Simulation summary

At the rev-vdW-DF2 level, CHCHO* on Rh(100) shows a net adsorbate charge (Bader partitioning of the electron density) of -0.56 e, a ΔΦ_ads at an area of 1.16 nm² per adsorbate of -0.30 eV and an upper end of the adsorbate's harmonic vibrational spectrum of 3006 1/cm. At the rev-vdW-DF2 level, HI on Mo(110) at an initial Cp coverage of 2.3 nm⁻² (supercell area of 1.75 nm²) shows a net adsorbate charge (Bader partitioning of the electron density) of -0.29 e, an adsorption-induced work function change of 0.17 eV and an upper end of the adsorbate's harmonic vibrational spectrum of 1116 1/cm. At the rev-vdW-DF2 level, MoBr4 on Si-terminated tetragonal MoSi2(112) with 6.5 preadsorbed Br atoms per nm² (supercell area of 1.24 nm²) (remark: the surface itself rearranges; the layer has a lower arrangement that the search missed) shows a net adsorbate charge (Bader partitioning of the electron density) of 0.05 e, an adsorption-induced work function change of -0.16 eV and an upper end of the adsorbate's harmonic vibrational spectrum of 312 1/cm. According to rev-vdW-DF2, SiH2CH3 on Si-precovered (14.4 Si/nm²) Ru/Si-terminated CsCl-type RuSi(110) (supercell area of 0.97 nm²) (remark: the surface itself rearranges) has a net adsorbate charge (Bader partitioning of the electron density) of 0.06 e, an adsorption-induced work function change of -0.02 eV and an upper end of the adsorbate's harmonic vibrational spectrum of 3018 1/cm. According to rev-vdW-DF2, CH3CHOH on O/Ru(0001) at an O precoverage of 9.8 atoms/nm² (supercell area of 1.02 nm²) has a net adsorbate charge (Bader partitioning of the electron density) of -0.05 e, an adsorption-induced work function change of -0.67 eV and an upper end of the adsorbate's harmonic vibrational spectrum of 3514 1/cm. At the r²SCAN+rVV10 level, SiH2(NHtBu)2 adsorbed on GaN(0001), with OH on three in four of the top Ga atoms and H2O on the rest (coverage 0.95 per nm², intact) (remark: the slab has an unscreened polarization field; the surface is metastable, as it has a lower form) shows a Bader net charge on the adsorbed molecule or its fragments of 0.06 e and an adsorption-induced vacuum level shift of -0.23 eV. At the rev-vdW-DF2 level, RuF5 adsorbed on Al-terminated RuAl(100) precovered with 14.9 Al per nm² (1.07 nm² cell) (remark: the surface itself rearranges; it may split as it lands; the layer is metastable) shows a net adsorbate charge (Bader partitioning of the electron density) of -3.52 e, an adsorption-induced work function change of 1.39 eV and an upper end of the adsorbate's harmonic vibrational spectrum of 567 1/cm. At the rev-vdW-DF2 level, adsorbed Hf(HF)NF2 on Hf/N-terminated HfN(100) shows a net adsorbate charge (Bader partitioning of the electron density) of -0.89 e, a ΔΦ_ads at an area of 1.03 nm² per adsorbate of 0.41 eV and an upper end of the adsorbate's harmonic vibrational spectrum of 3182 1/cm.